First-principles data

| Crystal | Space group | Functional | Calculated bandgap energy [eV] |
|---|---|---|---|
| orthorhombic YbB4O7 | Pmn21, no. 31 | HSE06 | 4.94 |
| Ca5Po4Se | Immm | HSE06 | 2.01 |